Computed values

## cubic diamond (carbon), defect pair of the carbon self-interstitial and a hydrogen interstitial defect, overall spin moment 1 μB when the defect charge is 0, 0 μB when it is -1
DFT-HSE06 results
remark: such values missed their lab check
emission width at 0 K (electron capture at charge 0): 0.17 eV
emission width at 0 K (hole capture at charge -1): 0.18 eV

## corundum (aluminum(III) oxide), cobalt-on-aluminum substitution, N↑ − N↓ equivalent to 0 μB at q = 0 and 1 μB at q = -1, higher-lying local minimum at q = -1
DFT-HSE06 results
remark: a lower electronic state was found; such values missed their lab check
emission width at 0 K (electron capture at charge 0): 0.82 eV
emission width at 0 K (hole capture at charge -1): 0.77 eV

## wurtzite AlN [P63mc], Mg on Al's site next to a vacancy of Al, net spin 2 μB at charge 0 and 3 μB at charge -1
HISS results
remark: the spin is unsure; may be a broken-symmetry spin state; such values missed their lab check
emission width at 0 K (hole capture at charge -1): 0.58 eV

## β-Ga2O3 [C2/m], vacancy of Ga next to interstitial H, on the Ga site with 4 O neighbours at a mean 1.84 Å, net spin 1 μB at charge -1 and 0 μB at charge -2, in a metastable form at charge -1
DD-r2SCAN results
remark: such values missed their lab check
emission width at 0 K (electron capture at charge -1): 0.61 eV

## gallium mononitride, defect pair of a phosphorus-on-nitrogen substitution and a vacancy on the gallium sublattice, overall spin moment 1 μB when the defect charge is -2, 0 μB when it is -3
DFT-HSE06 results
remark: the same atoms are lower as another defect; such values missed their lab check
emission width at 0 K (hole capture at charge -3): 0.35 eV

## 4H-carborundum, defect pair of a gallium-on-silicon substitution and a hydrogen interstitial defect, at the k site of Si, total magnetic moment 1 μ_B for q = -1 and 0 μ_B for q = -2
HISS results
remark: one charge is never the lowest (negative U); the pair isn't bound at some charges; such values missed their lab check
emission width at 0 K (electron capture at charge -1): 0.61 eV
emission width at 0 K (hole capture at charge -2): 0.52 eV

## elemental silicon, defect pair of a substitutional gold impurity and a substitutional sulfur impurity, overall spin moment 2 μB when the defect charge is +1, 1 μB when it is 0
HISS results
remark: the spin is unsure; such values missed their lab check
emission width at 0 K (electron capture at charge +1): 0.11 eV
emission width at 0 K (hole capture at charge 0): 0.13 eV

## monoclinic hafnium(IV) oxide [P2$_{1}$/c], defect pair of a tungsten-on-hafnium substitution and a vacancy on the oxygen sublattice, on the 3-fold Hf-coordinated O site (mean O–Hf 2.08 Å), magnetic moment 2 μB in the +2 charge state and 1 μB in the +1 state, metastable configuration for charges +2 and +1
HISS results
remark: such values missed their lab check
emission width at 0 K (electron capture at charge +2): 0.49 eV

## rutile titanium(IV) oxide [P4$_{2}$/mnm], vacancy on the titanium sublattice, N↑ − N↓ equivalent to 0 μB at q = -2 and 1 μB at q = -3, higher-lying local minimum at q = -3
DFT-r2SCAN results
remark: one charge is never the lowest (negative U); one charge would lose its carrier to a band; depends on the cell's size; the host also self-traps holes; such values missed their lab check
emission width at 0 K (hole capture at charge -3): 0.37 eV

## bixbyite diindium trioxide, defect pair of a gallium-on-indium substitution and a vacancy on the indium sublattice, at In sites with 6 O neighbors (average 2.19 Å) and 6 O neighbors (average 2.19 Å), spin moment 1 μB in the -2 charge state and 0 μB in the -3 charge state, with the -3 charge state in a metastable structure
HISS results
remark: one charge is never the lowest (negative U); the host also self-traps holes; such values missed their lab check
emission width at 0 K (hole capture at charge -3): 0.50 eV

## HfZrO4 [Pc], W on Hf's site next to interstitial H, net spin 1 μB at charge +2 and 2 μB at charge +1, in a metastable form at charge +2
DD-r2SCAN results
remark: the pair isn't bound at some charges; the host also self-traps holes; such values missed their lab check
emission width at 0 K (hole capture at charge +1): 0.56 eV

## β-trisilicon tetranitride [P6$_{3}$/m], defect pair of a titanium-on-silicon substitution and a vacancy on the nitrogen sublattice, on N bonded to 3 Si at 1.73 Å on average, magnetization 0 μB per cell at charge -1 and 1 μB per cell at charge -2, not the lowest-energy form at charge -2
DD-r2SCAN results
remark: such values missed their lab check
emission width at 0 K (electron capture at charge -1): 0.56 eV
emission width at 0 K (hole capture at charge -2): 0.55 eV

## α-quartz SiO2 [P3221], C on O's site next to interstitial K, net spin 1 μB at charge 0 and 0 μB at charge -1
HISS results
remark: such values missed their lab check
emission width at 0 K (electron capture at charge 0): 0.70 eV
emission width at 0 K (hole capture at charge -1): 0.71 eV